Task: estimate the PBE+D3(BJ) result for Ti2SnMoS8 (P3m1).
Answer: volume per atom 18.8 Å³/atom

Task: estimate the PBEsol result for alpha-LiGaO2 (R-3m) (-1.2% uniaxial strain along [11-20]).
Answer: E_strain 1.274 meV/atom and uniaxial stress (tension positive) -3.539 GPa

Q: What does WC give for AgCu2Ge (F-43m) (at 6 GPa)?
A: The volume per atom is 13.6 Å³/atom.

Task: estimate the PET-OMat-S (machine-learned potential) result for Sc2GaAl3N6 (C2/m).
Answer: volume per atom 9.8 Å³/atom